At the r²SCANh, of the electrons alone, at long wavelengths level, Ag4Bi2O5 in Pnna, orthorhombic shows a birefringence of 0.094 and a RI of 2.413. According to perturbation theory (r²SCAN), Ba2YInSe5 in Cmc21 has an electronic dielectric constant supplied to AMSET of 6.0. According to r²SCAN+U, MgNiO6Si2 in C2/c, monoclinic (remark: without LO-TO splitting) has an ω_max(Γ) of 1052 cm^-1. According to Boltzmann equation in r²SCAN, LiZn2F5 in C2/c (temperature: 300) has a directionally averaged lattice thermal conductivity κ_L at room temperature from the r2SCAN phonon BTE of 1.66 W/m·K, a minimum principal component of κ_ph(300 K) from the BTE at the r²SCAN level of 1.51 W/m·K, a κ_L anisotropy (max/min) at room temperature from the r²SCAN phonon BTE of 1.29, an average frequency-normalised phonon linewidth at room temperature (Boltzmann transport, r2SCAN) of 7.72 % and a fractional contribution of intermode tunnelling to κ_ph at room temperature from the phonon Boltzmann equation in r2SCAN of 33.59 %.